formula; system; method; remark; C_Q (e²qQ/h) of ¹⁷O [MHz]
a-InGaZnO4 (low density, 5.24 g/cc); "O atom (bonded to 1 In, 2 Ga and 1 Zn; 2.55 Å from the defect) at interstitial H (charge -1; as H on metal; nearest metals Zn at 1.6 Å, Zn at 1.7 Å, Ga at 2.7 Å, Zn at 3.1 Å and In at 3.1 Å)"; LAK on r²SCAN geometries; "such values missed their lab check; a learned potential made the glass; usually not the lowest form at this charge"; -3.01